DFT results

crystal  space group  system  functional  remark  substitution energy [eV]
AgO3Te  P21/m, no. 11  bismuth substitutional on tellurium (Bi(Te)) (6-fold site), 1 in 8  SevenNet-0 (machine-learned potential)  -  0.92
KLi2LuSb2  P-3m1, no. 164  sodium substitutional on lithium (Na(Li)), 1 in 18  r²SCAN  -  0.49
Cd5Hg3Se2Te6  Pmm2, no. 25  bromine substitutional on tellurium (Br(Te)) (site 2 of 4), 1 in 12  r²SCAN  doubtful  -0.08
silver indium selenide (AgInSe2)  R-3m, no. 166  tantalum substitutional on silver (Ta(Ag)), 1 in 13  GGA-PBEsol  -  -0.73
hexagonal ditantalum nitride  P-31m, no. 162  silver substitutional on tantalum (Ag(Ta)), 1 in 18  GGA-PBEsol  -  3.37
Nb4O12Sr3  Im-3, no. 204  hafnium substitutional on niobium (Hf(Nb)), 1 in 8  LDA  doubtful: it includes the strain energy of another functional's geometry  -2.71
Ta5Al3C  P-31m  In substituting for Al, 1 in 18  SevenNet-l3i5 (machine-learned potential)  -  1.26
AgAs3Ca2Cu4  C222, no. 21  tellurium substitutional on arsenic (Te(As)) (4-fold site), 1 in 9  optPBE-vdW  doubtful: it includes the strain energy of another functional's geometry  0.05
FeGeMn2N  I4/mcm, no. 140  silicon substitutional on germanium (Si(Ge)), 1 in 8  GGA-PBEsol  -  -0.77
B2 AlPd  -  niobium substitutional on aluminum (Nb(Al)), 1 in 16  r2SCAN+D3(BJ)-ATM  doubtful  2.40
Pt5SSe5Te4  P3m1, no. 156  bromine substitutional on selenium (Br(Se)) (site 2 of 5), 1 in 15  rVV10  -  0.15
N3Nb2Ta  P21/m, no. 11  hydrogen substitutional on nitrogen (H(N)) (next to 2 Nb and 4 Ta), 1 in 12  GGA-PBEsol  -  3.19